DFT results

LAK gives the neutral platinum vacancy (V_{Pt}) (next to 1 Ca, 4 Pt, 3 Sn and 3 Y) in intermetallic CaYPt4Sn2 (P-6m2, #187) (supercell of 32 atoms) an electronic DOS in a window of about ±0.4 eV centered on the Fermi energy of 0.460 states/eV per atom.